First-principles data

Sn-for-Si substitution at one site in the top plane of the Si-terminated C49-TiSi2(021) surface, axes a < c < b by rev-vdW-DF2 (remark: the real surface would probably be partly covered by its own adatoms) → z(Sn) − z(top atoms of clean surface) 0.51 Å, shift of Sn from its lattice site 0.52 Å, nearest-neighbor Sn–Si distance 2.71 Å, nearest-neighbor Sn–Ti distance 2.98 Å, net Bader charge of Sn -0.19 e, maximum atomic displacement d_max in the host 0.14 Å